near-interfacial O_i defect in an a-Al2O3/a-InGa3Zn2O8 stack, 5.4 Å from interface 1 in a-Al2O3, coordinated by 1 Al and 1 O in the 0 charge state and by 3 Al in the -2 charge state
functional: HSE06
remark: one site in one model; this method missed its lab check
A_iso(17O) of the atom with the highest spin population, q = -1: -46.0 MHz

O_i at the a-SiO2/a-InGaZnO4 interface (model no. 2), 1.1 Å from interface 2 in a-SiO2, coordinated by 1 In and 1 O in the +1 charge state and by 3 In in the -2 charge state
functional: HSE06
remark: one site in one model; the defect moves or rebonds away from this site; this method missed its lab check
A_iso(17O) of the atom with the highest spin population, q = -1: -42.1 MHz

substitutional Zn on an Al site near the amorphous Al2O3/amorphous In3GaZn2O8 interface, d = 0.7 Å from interface 2 into a-Al2O3, local coordination 5 × O
functional: HSE06
remark: one site in one model; this method missed its lab check
A_iso(17O) of the atom with the highest spin population, q = 0: -26.0 MHz